Simulation summary

rev-vdW-DF2 with HSE06 band edges predicts that chlorine substituting for sulfur in B1 lead sulfide (with the pure elements as reservoirs) (remark: not checked against measurements) has an E_form (EF at midgap) of -0.74 eV and a lowest-formation-energy charge state at midgap of 1 e. HSE06 hybrid DFT predicts that platinum substituting for aluminum in ordered Ga₀.₂₅Al₀.₇₅P (P4̄3m) (an ordered alloy, with the pure elements as reservoirs) (remark: a hybrid suits this metal reservoir poorly; not checked against measurements) has an E_form (EF at midgap) of 2.43 eV, a lowest-formation-energy charge state at midgap of 0.00 e, a formation energy in the +2 charge state with the Fermi level at the valence band maximum of 1.78 eV, a formation energy in the +1 charge state with the Fermi level at the valence band maximum of 1.79 eV, a formation energy in the 0 charge state with the Fermi level at the valence band maximum of 2.43 eV and a formation energy in the -1 charge state with the Fermi level at the valence band maximum of 3.65 eV. HSE06 hybrid DFT gives a copper interstitial defect in silicon carbodiimide nitride (Aea2) (with the pure elements as reservoirs) (remark: a lower state may be missing; not checked against measurements) an E_form (EF at midgap) of 2.01 eV, a lowest-formation-energy charge state at midgap of 1 e, a formation energy in the +2 charge state with the Fermi level at the valence band maximum of -1.28 eV, a formation energy in the +1 charge state with the Fermi level at the valence band maximum of -0.88 eV, a formation energy in the -1 charge state with the Fermi level at the valence band maximum of 6.77 eV and a formation energy in the -2 charge state with the Fermi level at the valence band maximum of 11.28 eV. r2SCAN+rVV10 with HSE06 band edges gives a potassium interstitial defect in indium antimonide (with the pure elements as reservoirs) (remark: an unsure finite-size correction; a lower state may be missing; not checked against measurements) an E_form (EF at midgap) of -0.17 eV and a lowest-formation-energy charge state at midgap of 1 e. r2SCAN with HSE06 band edges predicts that a silicon interstitial defect in ordered Mg₀.₁₂₅Zn₀.₈₇₅Se (F4̄3m) (an ordered alloy, with the pure elements as reservoirs) (remark: a lower state may be missing; not checked against measurements) has an E_form (EF at midgap) of 3.75 eV and a lowest-formation-energy charge state at midgap of 2 e. HSE06 hybrid DFT gives a nitrogen interstitial defect in ordered Ga₀.₇₅Al₀.₂₅P (P4̄3m) (an ordered alloy, with the pure elements as reservoirs) (remark: a lower state may be missing; not checked against measurements) an E_form (EF at midgap) of 2.32 eV, a lowest-formation-energy charge state at midgap of 0.00 e, a formation energy in the +2 charge state with the Fermi level at the valence band maximum of 1.89 eV, a formation energy in the +1 charge state with the Fermi level at the valence band maximum of 2.02 eV, a formation energy in the 0 charge state with the Fermi level at the valence band maximum of 2.32 eV and a formation energy in the -1 charge state with the Fermi level at the valence band maximum of 3.58 eV. rev-vdW-DF2 with HSE06 band edges predicts that erbium substituting for strontium in cubic strontium titanate (Pm3̄m) (with the pure elements as reservoirs) (remark: the guest's 4f shell is frozen; not checked against measurements) has an E_form (EF at midgap) of -1.44 eV and a lowest-formation-energy charge state at midgap of 1 e. r2SCAN+rVV10 with HSE06 band edges predicts that boron substituting for bismuth in BiSbTe₃ (P2/m) (an ordered alloy, with the pure elements as reservoirs) (remark: an unsure finite-size correction; not checked against measurements) has an E_form (EF at midgap) of 2.24 eV and a lowest-formation-energy charge state at midgap of 0.00 e. rev-vdW-DF2 with HSE06 band edges gives a phosphorus interstitial defect in ordered Sc₀.₁₂₅Al₀.₈₇₅N (Cm) (an ordered alloy, with the pure elements as reservoirs) (remark: a lower state may be missing; not checked against measurements) an E_form (EF at midgap) of 5.89 eV and a lowest-formation-energy charge state at midgap of 0.00 e. r2SCAN with HSE06 band edges gives silver substituting for yttrium in YAl₃N₄ (Cm) (an ordered alloy, with the pure elements as reservoirs) (remark: not checked against measurements) an E_form (EF at midgap) of 5.98 eV and a lowest-formation-energy charge state at midgap of -1 e. rev-vdW-DF2 with HSE06 band edges gives a platinum interstitial defect in hafnium silicate (I4₁/amd) (with the pure elements as reservoirs) (remark: a lower state may be missing; not checked against measurements) an E_form (EF at midgap) of 6.38 eV and a lowest-formation-energy charge state at midgap of 0.00 e. rev-vdW-DF2 with HSE06 band edges gives chromium substituting for bismuth in rhombohedral bismuth selenide (R3̄m) (with the pure elements as reservoirs) (remark: not checked against measurements) an E_form (EF at midgap) of 0.08 eV and a lowest-formation-energy charge state at midgap of 0.00 e. HSE06 hybrid DFT gives W on Al's site in Al2SbAs (P-4m2) (an ordered alloy, with the pure elements as reservoirs) (remark: a hybrid suits this metal reservoir poorly; not checked against measurements) an E_form (EF at midgap) of 3.96 eV, a lowest-formation-energy charge state at midgap of 1 e, a formation energy in the +1 charge state with the Fermi level at the valence band maximum of 3.29 eV and a formation energy in the 0 charge state with the Fermi level at the valence band maximum of 4.05 eV. r2SCAN with HSE06 band edges predicts that W on Si's site in ZrSiO4 (I41/amd) (with the pure elements as reservoirs) (remark: not checked against measurements) has an E_form (EF at midgap) of 4.71 eV and a lowest-formation-energy charge state at midgap of 2 e. HSE06 hybrid DFT predicts that palladium substituting for lanthanum in cubic lanthanum oxide (on the 8a site with 6 O neighbours at a mean 2.45 Å, with the pure elements as reservoirs) (remark: a hybrid suits this metal reservoir poorly; not checked against measurements) has an E_form (EF at midgap) of 9.11 eV, a lowest-formation-energy charge state at midgap of -1 e, a formation energy in the +1 charge state with the Fermi level at the valence band maximum of 7.73 eV, a formation energy in the 0 charge state with the Fermi level at the valence band maximum of 9.65 eV, a formation energy in the -1 charge state with the Fermi level at the valence band maximum of 11.59 eV and a formation energy in the -2 charge state with the Fermi level at the valence band maximum of 14.23 eV. r2SCAN with HSE06 band edges gives germanium substituting for zinc in ordered ZnSe₀.₂₅S₀.₇₅ (P4̄3m) (an ordered alloy, with the pure elements as reservoirs) (remark: not checked against measurements) an E_form (EF at midgap) of 2.60 eV and a lowest-formation-energy charge state at midgap of 0.00 e. HSE06 hybrid DFT predicts that bromine substituting for arsenic in ordered Ga₀.₈₇₅Al₀.₁₂₅As (F4̄3m) (an ordered alloy, on the 16e site with 4 Ga neighbours at a mean 2.46 Å, with the pure elements as reservoirs) (remark: not checked against measurements) has an E_form (EF at midgap) of 1.13 eV, a lowest-formation-energy charge state at midgap of 2 e, a formation energy in the +2 charge state with the Fermi level at the valence band maximum of -0.35 eV and a formation energy in the +1 charge state with the Fermi level at the valence band maximum of 1.01 eV. r2SCAN with HSE06 band edges gives beryllium substituting for gallium in luzonite Ga₀.₇₅Al₀.₂₅As (P4̄3m) (an ordered alloy, with the pure elements as reservoirs) (remark: not checked against measurements) an E_form (EF at midgap) of 0.33 eV and a lowest-formation-energy charge state at midgap of -1 e. r2SCAN with HSE06 band edges predicts that K on Zr's site in HfZrO4 (P-1) (an ordered alloy, with the pure elements as reservoirs) (remark: not checked against measurements) has an E_form (EF at midgap) of 9.17 eV and a lowest-formation-energy charge state at midgap of -3 e. rev-vdW-DF2 with HSE06 band edges gives Ce on Ti's site in rhombohedral BaTiO3 (R3m) (with the pure elements as reservoirs) (remark: not checked against measurements) an E_form (EF at midgap) of 0.66 eV and a lowest-formation-energy charge state at midgap of 0.00 e. r2SCAN with HSE06 band edges gives Si on Al's site in InAl3P4 (P-43m) (an ordered alloy, with the pure elements as reservoirs) (remark: not checked against measurements) an E_form (EF at midgap) of 1.22 eV and a lowest-formation-energy charge state at midgap of 1 e. r2SCAN+rVV10 with HSE06 band edges predicts that a silicon interstitial defect in orthorhombic antimony selenide (Pnma) (with the pure elements as reservoirs) (remark: a lower state may be missing; not checked against measurements) has an E_form (EF at midgap) of 0.06 eV and a lowest-formation-energy charge state at midgap of 2 e. HSE06 hybrid DFT predicts that tellurium substituting for selenium in cristobalite-like germanium diselenide (I4̄2d) (with the pure elements as reservoirs) (remark: not checked against measurements) has an E_form (EF at midgap) of 0.56 eV, a lowest-formation-energy charge state at midgap of 0.00 e, a formation energy in the +1 charge state with the Fermi level at the valence band maximum of 0.41 eV, a formation energy in the 0 charge state with the Fermi level at the valence band maximum of 0.56 eV and a formation energy in the -2 charge state with the Fermi level at the valence band maximum of 4.90 eV.